Simulation summary

Bi incorporated on the As sublattice (BiAs) (next to 3 Pd and 6 Zr) in ZrPdAs (#157) (substitution level 1/9) was studied in DFT-r2SCAN, where its unit-cell parameter a equals 6.783 Å, its lattice constant c equals 4.004 Å, its average distance from the dopant site to its 9 nearest neighbors equals 2.891 Å and its change in average atomic volume equals 2.614 %.